Calculated properties

According to r2SCAN molecular dynamics, the recoil ejection of TiF from the surface of initially bare TiN(100), then modified (added F: 2.8 per nm²) (kick along the outward normal to the group TiF as a whole, which has 5 Ti-N bonds to the surface and whose Ti lies 1.82 Å below the highest atom, 0.71 nm² cell at 0 K, one trajectory after a recoil of 8.526 eV) has a maximum magnitude of the restoring force acting on the outgoing TiF of 4.72 eV/Å, a vertical displacement of TiF at maximum force of 1.21 Å, an ejection angle from the surface normal as the TiF clears the surface of 12 °, an in-plane translational energy of TiF on leaving the surface of 0.01 eV, an internal kinetic energy of TiF at the moment of escape of 0.07 eV and a slab kinetic energy at the moment of TiF escape of 0.62 eV.